Cu2HfTeSeS (C2/m, No. 12) by HSE06 => calculated least direct gap 1.07 eV, calculated band gap with spin-orbit coupling 0.70 eV, calculated least direct gap with spin-orbit coupling 0.99 eV
Dy4PdGa12 (Im-3m, No. 229) by r2SCAN => elastic constant (C11) 166 GPa, elastic constant (C12) 49.5 GPa, elastic constant (C44) 61.8 GPa
Ta2Se2S (P21/m) by r2SCAN => interband ε2 (0.5 eV) 34, interband ε2 (0.75 eV) 23, interband ε2 (1 eV) 18, interband ε2 (1.25 eV) 11, interband ε2 (1.5 eV) 7.9, interband ε2 (2 eV) 7.3
Ba2HgSb2 (Cmc2_1, No. 36) by HSE06 => calculated least direct gap 0.53 eV, calculated band gap with spin-orbit coupling 0.37 eV, calculated least direct gap with spin-orbit coupling 0.37 eV
Mg2Pd4Al3 (C2/m, No. 12) by r2SCAN => elastic constant (C11) 184 GPa, elastic constant (C12) 80.1 GPa, elastic constant (C13) 61.2 GPa, elastic constant (C22) 218 GPa, elastic constant (C23) 78.8 GPa, elastic constant (C33) 178 GPa
Ho10Mn13C18 (I-43m) by r2SCAN (remark: metallic, and in good metals electrons carry most of the heat) => bulk over shear modulus 1.45, longitudinal sound speed 5.84 km/s, transverse sound speed 3.50 km/s, mean sound speed 3.88 km/s, Debye temperature 496 K, minimum lattice thermal conductivity 1.3 W/(m K)
BaAg2AlTe4 (I-42m, No. 121) by r²SCAN+rVV10 => reflectance (450 nm) 30 %, reflectance (550 nm) 24 %, reflectance (633 nm) 23 %, reflectance (650 nm) 22 %
Zr6O (Pnma, No. 62) by r2SCAN => mean Bader charge (Zr) 0.25 e, mean Bader charge (O) -1.51 e
C22H24N2NiO8 (P-1, No. 2) by r²SCAN+rVV10 => net magnetic moment 0.04 μB/atom
K2YNb5O15 (Cmmm, No. 65) by r2SCAN => gap slope with pressure 16.3 meV/GPa, calculated gap slope with log volume -2.87 eV, calculated least direct gap slope with log volume -1.93 eV, hydrostatic bulk modulus 176 GPa
Y6SnAs3S2 (C2/m, No. 12) by r2SCAN => shear modulus 50.5 GPa, Young's modulus 125 GPa, Poisson ratio 0.23, density 5.31 g/cm³, hydrostatic bulk modulus 78.0 GPa, universal anisotropy index 0.68
Rh2Zn (C2/m, No. 12) by r2SCAN => resistivity times mean free path along worst axis 24.0 ×10⁻¹⁶ Ω m²
Cs2SbH (Pnma) by r²SCAN+rVV10 => volume 46.7 Å³/atom
Y2Rh2Sb (Immm) by r2SCAN => permittivity at 633 nm (ε1) 8.1, permittivity at 633 nm (ε2) 14
Y2RhIrIn4 (Amm2, No. 38) by r2SCAN => wavelength (dip in reflectance) 520 nm, reflectance (dip in reflectance) 47 %
Rh3PdGa4 (Pmmm, No. 47) by r2SCAN => electrons per atom (filled shells, Ga 4p) 2.1, band centre from the Fermi level (filled shells, Ga 4p) -4.79 eV